Simulation summary

Within PBEsol, AgCuS$_3$ (C2, no. 5) is found to have an E$_{form}$ of 0.10 eV atom⁻¹.